| formula | symmetry | case | theory | remark | principal ²⁹Si hyperfine value (smallest in size) [MHz] | principal ²⁹Si hyperfine value (middle in size) [MHz] | principal ²⁹Si hyperfine value (largest in size) [MHz] |
|---|---|---|---|---|---|---|---|
| diamond cubic Si | Fd-3m | Al on Si's site next to interstitial O, charge 0, spin 1/2, about Cs symmetry, nucleus: Si with 4 Si at 2.35 to 2.36 Å, 3.64 Å from the atom with the most spin | HSE06 | this charge is never the stable one; probably depends on the cell's size; sensitive to the k-mesh; the isotropic part lacks core polarization | -12.6 | -13.5 | -35.2 |